compound, space group, case, theory, work function [eV]
(001) orthorhombic LiAu2Tl surface, Pmma, -, DFT-r2SCAN, 3.58
(0001) rhombohedral Li4IrGa2 surface, R-3m, -, DFT-r2SCAN, 2.92
(211) tetragonal Mo3B2 surface, P4/mbm, -, DFT-r2SCAN, 4.42
(101) tetragonal MgGe surface, P4/mmm, -, DFT-r2SCAN, 4.10
(01-18) rhombohedral Ir2Cu3 surface, R-3m, -, DFT-PBEsol, 5.03
(10-11) hexagonal Hf2BiS surface, P63/mmc, -, DFT-r2SCAN, 3.91
(107) orthorhombic Ba3Au4Al4 surface, Immm, -, DFT-r2SCAN, 3.10
(100) orthorhombic Cs2Au2Cd surface, Immm, -, r2SCAN+rVV10, 1.83
(02-21) trigonal Ir2Ga2Si surface, P-3m1, -, DFT-PBEsol, 4.72
(010) orthorhombic Gd3Si2B2 surface, Immm, -, DFT-r2SCAN, 2.94
(10-10) trigonal Hf3MoAl2 surface, P-3m1, -, DFT-r2SCAN, 3.83
CoAl3, P63/mmc, "(20-21) surface, no spin", DFT-r2SCAN, 4.09
(311) cubic Sc2TcAl surface, Fm-3m, -, DFT-r2SCAN, 3.54
(103) tetragonal Nd2BiO2 surface, I4/mmm, -, r2SCAN+rVV10, 3.57
(110) tetragonal LuS2 surface, P4/nmm, -, r2SCAN+rVV10, 4.19
(103) tetragonal WRe surface, P4/nmm, -, DFT-PBEsol, 4.74
(110) tetragonal CaRhIr surface, P4122, -, DFT-r2SCAN, 3.44
(111) orthorhombic RbZn2Sb2 surface, Pnma, -, DFT-r2SCAN, 3.60
(111) orthorhombic YRhSi2 surface, Cmcm, -, r2SCAN+rVV10, 4.35
(11-20) hexagonal YInAl surface, P63/mmc, -, DFT-r2SCAN, 4.16
(11-20) hexagonal V3WN4 surface, P-6m2, -, DFT-r2SCAN, 4.68
HfTi3Nb2Mo2, R3m, (11-20) surface, DFT-r2SCAN, 4.43
NbGe2, Fddd, (111) surface, DFT-r2SCAN, 4.58
(100) cubic NbWTc2 surface, Fm-3m, -, DFT-r2SCAN, 3.51